Simulation summary

Within r2SCAN+rVV10, Tc2Cl8F (C2/m) is found to have a number of 4d electrons per technetium atom in filled states of 5.0, a mean energy of the filled technetium 4d states measured from the Fermi level of -3.45 eV, a number of 3p electrons per chlorine atom in filled states of 5.2, a mean energy of the filled chlorine 3p states measured from the Fermi level of -2.62 eV, a number of 2p electrons per fluorine atom in filled states of 5.6 and a mean energy of the filled fluorine 2p states measured from the Fermi level of -5.57 eV.
Within r²SCAN, GaRhHf (P6̄2m) is found to have a number of 4p electrons per gallium atom in filled states of 2.3 and a mean energy of the filled gallium 4p states measured from the Fermi level of -3.03 eV.
Within r²SCAN, NbZr₄C₅ (I4/mmm) is found to have a number of 4d electrons per zirconium atom in filled states of 2.8, a number of 4d electrons per niobium atom in filled states of 3.8, a number of 2p electrons per carbon atom in filled states of 3.3 and a mean energy of the filled carbon 2p states measured from the Fermi level of -3.14 eV.
NpKF₄ (Cmmm) was studied in r2SCAN+U, where its number of 2p electrons per fluorine atom in filled states equals 5.6 and its normalized first moment of the occupied F 2p projected density of states about the VBM equals -5.59 eV.
BiPt₄Ca (F4̄3m) was studied in r²SCAN, where its number of 5d electrons per platinum atom in filled states equals 9.1, its mean energy of the filled platinum 5d states measured from the Fermi level equals -3.21 eV, its number of 6s electrons per bismuth atom in filled states equals 1.9, its mean energy of the filled bismuth 6s states measured from the Fermi level equals -11.13 eV, its number of 6p electrons per bismuth atom in filled states equals 3.1 and its mean energy of the filled bismuth 6p states measured from the Fermi level equals -3.99 eV.
Within r2SCAN+rVV10, difluorochlorine(III) tetrafluoroborate (P2₁/c) is found to have a number of 2p electrons per boron atom in filled states of 0.8, a normalized first moment of the occupied B 2p projected density of states about the VBM of -4.42 eV, a number of 3p electrons per chlorine atom in filled states of 3.4, a normalized first moment of the occupied Cl 3p projected density of states about the VBM of -4.51 eV, a number of 2p electrons per fluorine atom in filled states of 5.4 and a normalized first moment of the occupied F 2p projected density of states about the VBM of -2.85 eV.
Within r²SCAN, Rh₉Ru₂Mn (P1̄) is found to have a number of 3d electrons per manganese atom in filled states of 5.5, a mean energy of the filled manganese 3d states measured from the Fermi level of -2.91 eV, a number of 4d electrons per ruthenium atom in filled states of 7.1, a mean energy of the filled ruthenium 4d states measured from the Fermi level of -3.10 eV, a number of 4d electrons per rhodium atom in filled states of 8.2 and a mean energy of the filled rhodium 4d states measured from the Fermi level of -3.10 eV.
NpCe₂N₂Se₂ (C2/m) was studied in r²SCAN, where its number of 5d electrons per cerium atom in filled states equals 1.4, its mean energy of the filled cerium 5d states measured from the Fermi level equals -3.69 eV, its number of 4f electrons per cerium atom in filled states equals 1.2, its mean energy of the filled cerium 4f states measured from the Fermi level equals -0.47 eV, its number of 6d electrons per neptunium atom in filled states equals 1.8 and its mean energy of the filled neptunium 6d states measured from the Fermi level equals -3.97 eV.
C₁₅H₁₀BrHgI₂N₃O (P2₁/m) was studied in r2SCAN+rVV10, where its number of 2p electrons per nitrogen atom in filled states equals 3.4, its normalized first moment of the occupied N 2p projected density of states about the VBM equals -5.16 eV, its number of 1s electrons per hydrogen atom in filled states equals 0.7, its normalized first moment of the occupied H 1s projected density of states about the VBM equals -6.32 eV, its number of 5p electrons per iodine atom in filled states equals 5.4 and its normalized first moment of the occupied I 5p projected density of states about the VBM equals -1.55 eV.
Au₃Pd₉La (C2/m) was studied in r²SCAN, where its number of 5d electrons per gold atom in filled states equals 9.7 and its mean energy of the filled gold 5d states measured from the Fermi level equals -4.37 eV.
GdZrSb (I4/mmm) was studied in r2SCAN+rVV10, where its number of 5d electrons per gadolinium atom in filled states equals 2.3, its mean energy of the filled gadolinium 5d states measured from the Fermi level equals -2.15 eV, its number of 4f electrons per gadolinium atom in filled states equals 7.0, its mean energy of the filled gadolinium 4f states measured from the Fermi level equals -5.68 eV, its number of 4d electrons per zirconium atom in filled states equals 3.2 and its mean energy of the filled zirconium 4d states measured from the Fermi level equals -1.50 eV.
SrCu(SeO3)2 (C2/c) was studied in r²SCAN, where its number of 3d electrons per copper atom in filled states equals 9.2, its normalized first moment of the occupied Cu 3d projected density of states about the VBM equals -2.19 eV, its number of 4p electrons per selenium atom in filled states equals 2.1, its normalized first moment of the occupied Se 4p projected density of states about the VBM equals -5.22 eV, its number of 2p electrons per oxygen atom in filled states equals 5.0 and its normalized first moment of the occupied O 2p projected density of states about the VBM equals -3.06 eV.
Pr₂CeRb₃Se₆ (C2/m) was studied in r2SCAN+rVV10, where its number of 4p electrons per rubidium atom in filled states equals 6.0, its normalized first moment of the occupied Rb 4p projected density of states about the VBM equals -11.62 eV, its number of 5d electrons per cerium atom in filled states equals 1.7, its number of 4f electrons per cerium atom in filled states equals 1.2, its normalized first moment of the occupied Ce 4f projected density of states about the VBM equals -0.21 eV and its number of 5d electrons per praseodymium atom in filled states equals 1.8.
Fe2RhCu (I4/mmm) was studied in r²SCAN, where its number of 3d electrons per iron atom in filled states equals 6.6, its mean energy of the filled iron 3d states measured from the Fermi level equals -3.10 eV, its number of 4d electrons per rhodium atom in filled states equals 8.5, its mean energy of the filled rhodium 4d states measured from the Fermi level equals -2.96 eV, its number of 3d electrons per copper atom in filled states equals 9.7 and its mean energy of the filled copper 3d states measured from the Fermi level equals -3.30 eV.
AuRhCaSi₂ (I4̄m2) was studied in r²SCAN, where its number of 4d electrons per rhodium atom in filled states equals 8.5, its mean energy of the filled rhodium 4d states measured from the Fermi level equals -2.83 eV, its number of 5d electrons per gold atom in filled states equals 9.6, its mean energy of the filled gold 5d states measured from the Fermi level equals -6.06 eV, its number of 3p electrons per silicon atom in filled states equals 3.2 and its mean energy of the filled silicon 3p states measured from the Fermi level equals -3.89 eV.
Within r²SCAN, IrNi₅Fe₂ (Pbam) is found to have a number of 3d electrons per iron atom in filled states of 6.5, a mean energy of the filled iron 3d states measured from the Fermi level of -3.73 eV, a number of 3d electrons per nickel atom in filled states of 8.8, a mean energy of the filled nickel 3d states measured from the Fermi level of -2.41 eV, a number of 5d electrons per iridium atom in filled states of 8.2 and a mean energy of the filled iridium 5d states measured from the Fermi level of -3.38 eV.
Within r²SCAN, Mg2Ru2Si (P4/mbm) is found to have a number of 4d electrons per ruthenium atom in filled states of 7.8, a mean energy of the filled ruthenium 4d states measured from the Fermi level of -2.25 eV, a number of 3p electrons per silicon atom in filled states of 3.0 and a mean energy of the filled silicon 3p states measured from the Fermi level of -3.63 eV.
Within r2SCAN+U, CoSbP₂O₈ (P1̄) is found to have a number of 3d electrons per cobalt atom in filled states of 7.2, a normalized first moment of the occupied Co 3d projected density of states about the VBM of -2.44 eV, a number of 5s electrons per antimony atom in filled states of 1.2, a normalized first moment of the occupied Sb 5s projected density of states about the VBM of -7.44 eV, a number of 5p electrons per antimony atom in filled states of 1.2 and a normalized first moment of the occupied Sb 5p projected density of states about the VBM of -6.06 eV.
Ga₉Pd₃La (C2/m) was studied in r²SCAN, where its number of 5d electrons per lanthanum atom in filled states equals 2.3, its mean energy of the filled lanthanum 5d states measured from the Fermi level equals -2.90 eV, its number of 4f electrons per lanthanum atom in filled states equals 0.2, its mean energy of the filled lanthanum 4f states measured from the Fermi level equals -1.82 eV, its number of 4d electrons per palladium atom in filled states equals 9.3 and its mean energy of the filled palladium 4d states measured from the Fermi level equals -3.84 eV.
Within r2SCAN+rVV10, CuBi₂RbBr₈ (P1̄) is found to have a number of 4p electrons per rubidium atom in filled states of 6.0, a normalized first moment of the occupied Rb 4p projected density of states about the VBM of -10.23 eV, a number of 6s electrons per bismuth atom in filled states of 2.0, a normalized first moment of the occupied Bi 6s projected density of states about the VBM of -10.67 eV, a number of 6p electrons per bismuth atom in filled states of 2.0 and a number of 3d electrons per copper atom in filled states of 9.8.
PbRb₂P₄O₁₂ (I4̄) was studied in r²SCAN, where its number of 3p electrons per phosphorus atom in filled states equals 1.2, its normalized first moment of the occupied P 3p projected density of states about the VBM equals -5.80 eV, its number of 2p electrons per oxygen atom in filled states equals 5.0 and its normalized first moment of the occupied O 2p projected density of states about the VBM equals -3.03 eV.
GaIrBa (P4/nmm) was studied in r2SCAN+rVV10, where its number of 5p electrons per barium atom in filled states equals 5.9, its mean energy of the filled barium 5p states measured from the Fermi level equals -13.78 eV, its number of 5d electrons per iridium atom in filled states equals 8.2, its mean energy of the filled iridium 5d states measured from the Fermi level equals -2.46 eV, its number of 4s electrons per gallium atom in filled states equals 1.4 and its mean energy of the filled gallium 4s states measured from the Fermi level equals -6.33 eV.
Within r²SCAN, CdLa₂O₂Se₂ (P4₂/nmc) is found to have a number of 5d electrons per lanthanum atom in filled states of 1.3, a normalized first moment of the occupied La 5d projected density of states about the VBM of -2.95 eV, a number of 4f electrons per lanthanum atom in filled states of 0.2, a normalized first moment of the occupied La 4f projected density of states about the VBM of -2.10 eV, a number of 4d electrons per cadmium atom in filled states of 10 and a normalized first moment of the occupied Cd 4d projected density of states about the VBM of -7.95 eV.
WTaSe₄ (Pm) was studied in r2SCAN+rVV10, where its number of 5d electrons per tantalum atom in filled states equals 3.9, its number of 5d electrons per tungsten atom in filled states equals 4.9, its normalized first moment of the occupied W 5d projected density of states about the VBM equals -2.72 eV, its number of 4p electrons per selenium atom in filled states equals 4.3 and its normalized first moment of the occupied Se 4p projected density of states about the VBM equals -3.14 eV.
RuAg₂Br₄F₂ (C2/m) was studied in r2SCAN+rVV10, where its number of 2p electrons per fluorine atom in filled states equals 5.5 and its normalized first moment of the occupied F 2p projected density of states about the VBM equals -4.45 eV.
Within r²SCAN, Ti6Nb5Au (Immm) is found to have a number of 3d electrons per titanium atom in filled states of 2.9, a mean energy of the filled titanium 3d states measured from the Fermi level of -1.24 eV, a number of 4d electrons per niobium atom in filled states of 4.5, a mean energy of the filled niobium 4d states measured from the Fermi level of -1.52 eV, a number of 5d electrons per gold atom in filled states of 9.5 and a mean energy of the filled gold 5d states measured from the Fermi level of -5.37 eV.
Within r²SCAN, Sm(SO4)(OH) (P21/c) is found to have a number of 5d electrons per samarium atom in filled states of 1.1, a normalized first moment of the occupied Sm 5d projected density of states about the VBM of -3.34 eV, a number of 1s electrons per hydrogen atom in filled states of 0.3, a normalized first moment of the occupied H 1s projected density of states about the VBM of -4.70 eV, a number of 3p electrons per sulfur atom in filled states of 1.2 and a normalized first moment of the occupied S 3p projected density of states about the VBM of -6.11 eV.
CsHgBr2 (I-42m) was studied in r2SCAN+rVV10, where its number of 5p electrons per cesium atom in filled states equals 6.0, its normalized first moment of the occupied Cs 5p projected density of states about the VBM equals -7.64 eV, its number of 5d electrons per mercury atom in filled states equals 10, its normalized first moment of the occupied Hg 5d projected density of states about the VBM equals -6.25 eV, its number of 4p electrons per bromine atom in filled states equals 5.7 and its normalized first moment of the occupied Br 4p projected density of states about the VBM equals -2.03 eV.
PdCuIn4 (P4/mmm) was studied in r²SCAN, where its number of 4d electrons per palladium atom in filled states equals 9.3, its mean energy of the filled palladium 4d states measured from the Fermi level equals -3.48 eV, its number of 3d electrons per copper atom in filled states equals 9.7, its mean energy of the filled copper 3d states measured from the Fermi level equals -3.46 eV, its number of 5s electrons per indium atom in filled states equals 1.1 and its mean energy of the filled indium 5s states measured from the Fermi level equals -5.66 eV.
Ir₂RhMo (Amm2) was studied in r²SCAN, where its number of 4d electrons per molybdenum atom in filled states equals 5.1, its mean energy of the filled molybdenum 4d states measured from the Fermi level equals -3.64 eV, its number of 4d electrons per rhodium atom in filled states equals 8.2, its mean energy of the filled rhodium 4d states measured from the Fermi level equals -3.57 eV, its number of 5d electrons per iridium atom in filled states equals 7.8 and its mean energy of the filled iridium 5d states measured from the Fermi level equals -4.01 eV.
Within r2SCAN+rVV10, GaBaRbTe₃ (Cmcm) is found to have a number of 4p electrons per gallium atom in filled states of 1.9, a number of 5s electrons per tellurium atom in filled states of 1.8, a normalized first moment of the occupied Te 5s projected density of states about the VBM of -10.19 eV, a number of 5p electrons per tellurium atom in filled states of 4.8 and a normalized first moment of the occupied Te 5p projected density of states about the VBM of -1.52 eV.
UNaKF₆ (P3̄) was studied in r2SCAN+U, where its number of 2p electrons per fluorine atom in filled states equals 5.6 and its normalized first moment of the occupied F 2p projected density of states about the VBM equals -4.30 eV.